1. wurtzite ZnO, v_O, M_tot = 1 μ_B at q = +1, M_tot = 0 μ_B at q = 0: HISS + one-dimensional multiphonon theory with HSE06 coupling (remark: one charge is never the lowest (negative U); other routes probably dominate; such values missed their lab check badly, and real capture can be far faster) hole capture cross section by direct multiphonon emission at 300 K for the defect in charge state 0 1.8e-20 cm²
2. gaseous IrCp: ωB97X-D3(BJ) electric dipole magnitude 0.71 D
3. intermediate of the gas-phase ligand exchange Al(N(CH3)2)3 + BH3 → AlH(N(CH3)2)2 + BH2N(CH3)2, spin multiplicity 1, containing both the breaking and the forming bonds: ωB97X-D3(BJ) entropy change from the isolated reactants at 298 K and 1 bar -149.6 J/(mol K), r(Al–B) for the extra bond linking the two reactants 2.31 Å, Mayer bond order (MBO) of the additional Al–B bond linking the reactants 0.23, net Hirshfeld charge on the first reactant moiety 0.22 e
4. bare (110) face of molybdenum, reaction [C5H13O2Si]* + Mo(PhEt)2 → [C5H13O2Si]Mo(PhEt)* + PhEt (Mo(PhEt)2 = bis(ethylbenzene)molybdenum) at a full inhibitor layer of trimethoxy(propyl)silane (bound by Si(nPr)(OMe)3 → SiC5H13O2* + CH2O* + ½ H2; 2.0 per nm²), in-plane cell area 1.54 nm², pressure of the gas 10 Pa: transition-state theory on rev-vdW-DF2//r²SCAN+rVV10 (remark: not checked against measurements; from a constrained structure, not a true saddle; with estimated vibrations) log10 of the site-normalised net rate (s⁻¹) at 150 °C, parallel reactions not considered -12.6, log10 of the site-normalised net rate (s⁻¹) at 250 °C, parallel reactions not considered -10.6, log10 of the site-normalised net rate (s⁻¹) at 350 °C, parallel reactions not considered -9.2